Simulation summary

Q: What does r²SCAN give for Fe2GeTi [#123]?
A: The electrons per atom (filled shells, Ge 4p) is 3.4 and the band centre from the Fermi level (filled shells, Ge 4p) is -3.62 eV.

Q: What does r²SCAN give for VMoAu [C2/m]?
A: The electrons per atom (filled shells, V 3d) is 3.9, the band centre from the Fermi level (filled shells, V 3d) is -1.51 eV, the electrons per atom (filled shells, Mo 4d) is 5.2, the band centre from the Fermi level (filled shells, Mo 4d) is -2.55 eV, the electrons per atom (filled shells, Au 5d) is 9.7 and the band centre from the Fermi level (filled shells, Au 5d) is -4.95 eV.

Task: estimate the r²SCAN result for RuTi2V3 [#166].
Answer: electrons per atom (filled shells, Ti 3d) 2.8, band centre from the Fermi level (filled shells, Ti 3d) -1.03 eV, electrons per atom (filled shells, V 3d) 4.0, band centre from the Fermi level (filled shells, V 3d) -1.35 eV, electrons per atom (filled shells, Ru 4d) 7.3 and band centre from the Fermi level (filled shells, Ru 4d) -2.97 eV

Q: What does r²SCAN+rVV10 give for Cl3IrSr4 [#13]?
A: The electrons per atom (filled shells, Ir 5d) is 8.9, the band centre from the Fermi level (filled shells, Ir 5d) is -1.99 eV, the electrons per atom (filled shells, Cl 3p) is 5.8 and the band centre from the Fermi level (filled shells, Cl 3p) is -6.68 eV.

Q: What does r²SCAN give for NSY2 [#194]?
A: The electrons per atom (filled shells, Y 4d) is 1.7, the band centre from the Fermi level (filled shells, Y 4d) is -3.41 eV, the electrons per atom (filled shells, N 2p) is 4.1, the band centre from the Fermi level (filled shells, N 2p) is -3.81 eV, the electrons per atom (filled shells, S 3p) is 4.7 and the band centre from the Fermi level (filled shells, S 3p) is -4.68 eV.

Q: What does r²SCAN+rVV10 give for Cl6K2Na3Tl [#12]?
A: The electrons per atom (filled shells, K 3p) is 6.0, the band centre from the valence band top (filled shells, K 3p) is -12.02 eV, the electrons per atom (filled shells, Tl 6s) is 1.9, the band centre from the valence band top (filled shells, Tl 6s) is -3.12 eV, the electrons per atom (filled shells, Tl 6p) is 0.8 and the electrons per atom (filled shells, Cl 3p) is 5.7.

Task: estimate the r²SCAN result for C2Fe2Y [#70].
Answer: electrons per atom (filled shells, Y 4d) 2.1, electrons per atom (filled shells, Fe 3d) 6.8, band centre from the Fermi level (filled shells, Fe 3d) -2.58 eV, electrons per atom (filled shells, C 2p) 3.3 and band centre from the Fermi level (filled shells, C 2p) -4.95 eV

Task: estimate the r²SCAN result for FeY4Zn [#15].
Answer: electrons per atom (filled shells, Y 4d) 2.2, band centre from the Fermi level (filled shells, Y 4d) -1.27 eV, electrons per atom (filled shells, Fe 3d) 6.8, band centre from the Fermi level (filled shells, Fe 3d) -2.18 eV, electrons per atom (filled shells, Zn 3d) 9.9 and band centre from the Fermi level (filled shells, Zn 3d) -7.10 eV

Q: What does r²SCAN+U give for GeInNi2O6 [#1]?
A: The electrons per atom (filled shells, Ge 4s) is 0.6, the band centre from the valence band top (filled shells, Ge 4s) is -7.88 eV, the electrons per atom (filled shells, Ge 4p) is 0.9, the band centre from the valence band top (filled shells, Ge 4p) is -4.99 eV, the electrons per atom (filled shells, O 2p) is 5.0 and the band centre from the valence band top (filled shells, O 2p) is -3.24 eV.

Task: estimate the r²SCAN result for MoCr2B4 [Immm].
Answer: electrons per atom (filled shells, Mo 4d) 5.1, band centre from the Fermi level (filled shells, Mo 4d) -4.44 eV, electrons per atom (filled shells, Cr 3d) 5.1, band centre from the Fermi level (filled shells, Cr 3d) -2.59 eV, electrons per atom (filled shells, B 2p) 2.5 and band centre from the Fermi level (filled shells, B 2p) -5.67 eV

Task: estimate the r²SCAN result for BiPdSe [#156].
Answer: electrons per atom (filled shells, Bi 6s) 1.9, band centre from the Fermi level (filled shells, Bi 6s) -10.73 eV, electrons per atom (filled shells, Bi 6p) 2.8, band centre from the Fermi level (filled shells, Bi 6p) -2.82 eV, electrons per atom (filled shells, Pd 4d) 9.2 and band centre from the Fermi level (filled shells, Pd 4d) -3.00 eV

Task: estimate the r²SCAN result for Cu3Ga8Y3 [#12].
Answer: electrons per atom (filled shells, Y 4d) 2.2, band centre from the Fermi level (filled shells, Y 4d) -2.60 eV, electrons per atom (filled shells, Cu 3d) 9.7, band centre from the Fermi level (filled shells, Cu 3d) -3.46 eV, electrons per atom (filled shells, Ga 4s) 1.1 and band centre from the Fermi level (filled shells, Ga 4s) -6.75 eV

Task: estimate the r²SCAN result for LaN3Np [#74].
Answer: electrons per atom (filled shells, La 5d) 1.3, band centre from the valence band top (filled shells, La 5d) -2.68 eV, electrons per atom (filled shells, La 4f) 0.2, band centre from the valence band top (filled shells, La 4f) -1.88 eV, electrons per atom (filled shells, Np 6d) 1.9 and band centre from the valence band top (filled shells, Np 6d) -3.40 eV

Q: What does r²SCAN give for Ge2NiSc3 [#62]?
A: The electrons per atom (filled shells, Sc 3d) is 1.8, the band centre from the Fermi level (filled shells, Sc 3d) is -1.80 eV, the electrons per atom (filled shells, Ni 3d) is 8.9, the band centre from the Fermi level (filled shells, Ni 3d) is -2.20 eV, the electrons per atom (filled shells, Ge 4s) is 1.4 and the band centre from the Fermi level (filled shells, Ge 4s) is -8.80 eV.

Q: What does r²SCAN+U give for Co5Li4O12Sn [#12]?
A: The electrons per atom (filled shells, Co 3d) is 7.1, the band centre from the valence band top (filled shells, Co 3d) is -2.17 eV, the electrons per atom (filled shells, Sn 5s) is 0.6, the band centre from the valence band top (filled shells, Sn 5s) is -6.22 eV, the electrons per atom (filled shells, Sn 5p) is 0.8 and the band centre from the valence band top (filled shells, Sn 5p) is -4.50 eV.

Q: What does r²SCAN give for Y2Pd3PtAl2 [P3m1]?
A: The electrons per atom (filled shells, Al 3p) is 2.2 and the band centre from the Fermi level (filled shells, Al 3p) is -3.13 eV.

Q: What does r²SCAN give for B2GaIr5Y2 [#127]?
A: The electrons per atom (filled shells, Ga 4p) is 2.4, the band centre from the Fermi level (filled shells, Ga 4p) is -3.91 eV, the electrons per atom (filled shells, B 2p) is 2.5 and the band centre from the Fermi level (filled shells, B 2p) is -4.96 eV.

Task: estimate the r²SCAN+rVV10 result for Ba4SbSe2 [I41/amd].
Answer: electrons per atom (filled shells, Ba 5p) 6.0, band centre from the Fermi level (filled shells, Ba 5p) -14.66 eV, electrons per atom (filled shells, Sb 5s) 1.8, band centre from the Fermi level (filled shells, Sb 5s) -9.00 eV, electrons per atom (filled shells, Sb 5p) 4.9 and band centre from the Fermi level (filled shells, Sb 5p) -2.15 eV

Task: estimate the r²SCAN+rVV10 result for C2H8NBr [#11].
Answer: electrons per atom (filled shells, Br 4p) 5.7 and band centre from the valence band top (filled shells, Br 4p) -0.50 eV

Task: estimate the r²SCAN result for Nb8Ta3 [#12].
Answer: electrons per atom (filled shells, Ta 5d) 3.9, band centre from the Fermi level (filled shells, Ta 5d) -1.67 eV, electrons per atom (filled shells, Nb 4d) 4.3 and band centre from the Fermi level (filled shells, Nb 4d) -1.65 eV

Q: What does r²SCAN+U give for Mg2FeO3 [P-1]?
A: The electrons per atom (filled shells, Fe 3d) is 6.2, the band centre from the valence band top (filled shells, Fe 3d) is -3.56 eV, the electrons per atom (filled shells, O 2p) is 5.4 and the band centre from the valence band top (filled shells, O 2p) is -4.15 eV.

Q: What does r²SCAN+rVV10 give for As5SbSr8 [#82]?
A: The electrons per atom (filled shells, As 4p) is 4.8 and the band centre from the Fermi level (filled shells, As 4p) is -0.93 eV.

Task: estimate the r²SCAN+rVV10 result for HPbS [#14].
Answer: electrons per atom (filled shells, Pb 6s) 1.9, band centre from the valence band top (filled shells, Pb 6s) -6.84 eV, electrons per atom (filled shells, Pb 6p) 1.6, electrons per atom (filled shells, H 1s) 1.0, band centre from the valence band top (filled shells, H 1s) -6.13 eV and electrons per atom (filled shells, S 3p) 4.7

Task: estimate the r²SCAN result for Au2Mg2YZn2 [#166].
Answer: electrons per atom (filled shells, Y 4d) 2.5, band centre from the Fermi level (filled shells, Y 4d) -2.33 eV, electrons per atom (filled shells, Au 5d) 9.7, band centre from the Fermi level (filled shells, Au 5d) -5.17 eV, electrons per atom (filled shells, Zn 3d) 10 and band centre from the Fermi level (filled shells, Zn 3d) -7.48 eV

Task: estimate the r²SCAN+rVV10 result for BaBiSn2 [#63].
Answer: electrons per atom (filled shells, Bi 6s) 1.9, band centre from the Fermi level (filled shells, Bi 6s) -10.87 eV, electrons per atom (filled shells, Bi 6p) 3.5 and band centre from the Fermi level (filled shells, Bi 6p) -2.61 eV

Q: What does r²SCAN give for GaN2Y3 [#194]?
A: The electrons per atom (filled shells, Y 4d) is 1.6, the band centre from the Fermi level (filled shells, Y 4d) is -2.74 eV, the electrons per atom (filled shells, Ga 4s) is 1.3, the band centre from the Fermi level (filled shells, Ga 4s) is -5.49 eV, the electrons per atom (filled shells, Ga 4p) is 2.2 and the band centre from the Fermi level (filled shells, Ga 4p) is -1.27 eV.

Q: What does r²SCAN give for MnAlGe [Cm]?
A: The electrons per atom (filled shells, Ge 4p) is 2.9 and the band centre from the Fermi level (filled shells, Ge 4p) is -4.45 eV.

Task: estimate the r²SCAN result for Ge2NiYZn [#119].
Answer: electrons per atom (filled shells, Y 4d) 2.3, band centre from the Fermi level (filled shells, Y 4d) -2.92 eV, electrons per atom (filled shells, Ni 3d) 9.0, band centre from the Fermi level (filled shells, Ni 3d) -1.95 eV, electrons per atom (filled shells, Zn 3d) 9.9 and band centre from the Fermi level (filled shells, Zn 3d) -8.14 eV

Task: estimate the r²SCAN+U result for Cr2Eu2O7 [#12].
Answer: electrons per atom (filled shells, Eu 5d) 1.0, band centre from the Fermi level (filled shells, Eu 5d) -4.45 eV, electrons per atom (filled shells, Eu 4f) 6.4, band centre from the Fermi level (filled shells, Eu 4f) -0.79 eV, electrons per atom (filled shells, Cr 3d) 3.9 and band centre from the Fermi level (filled shells, Cr 3d) -4.45 eV

Task: estimate the r²SCAN+rVV10 result for Bi2CaMg2 [#164].
Answer: electrons per atom (filled shells, Bi 6s) 1.8, band centre from the valence band top (filled shells, Bi 6s) -10.75 eV, electrons per atom (filled shells, Bi 6p) 4.9 and band centre from the valence band top (filled shells, Bi 6p) -2.17 eV

Task: estimate the r²SCAN result for LaMgCu2Zn2 [P-3m1].
Answer: electrons per atom (filled shells, La 5d) 2.5, band centre from the Fermi level (filled shells, La 5d) -1.86 eV, electrons per atom (filled shells, La 4f) 0.2, band centre from the Fermi level (filled shells, La 4f) -1.38 eV, electrons per atom (filled shells, Cu 3d) 9.8 and band centre from the Fermi level (filled shells, Cu 3d) -3.15 eV

Task: estimate the r²SCAN result for BaPt2In [R-3m].
Answer: electrons per atom (filled shells, Ba 5p) 6.0, band centre from the Fermi level (filled shells, Ba 5p) -13.57 eV, electrons per atom (filled shells, Pt 5d) 9.2, band centre from the Fermi level (filled shells, Pt 5d) -2.81 eV, electrons per atom (filled shells, In 5s) 1.3 and band centre from the Fermi level (filled shells, In 5s) -6.17 eV